GdPSe (Pnma) / r2SCAN meta-GGA / density: 6.76 g/cm³ / decomposition energy ΔEd (compound minus competing phases): 36 meV per atom / atomization energy per atom: 4.91 eV per atom / density of states at the Fermi energy: 0.01 per eV per atom
Ta6Au2C3 (R-3m, No. 166) / r2SCAN meta-GGA / density: 15.77 g/cm³ / decomposition energy ΔEd (compound minus competing phases): 31 meV per atom / atomization energy per atom: 7.53 eV per atom / density of states at the Fermi energy: 0.46 per eV per atom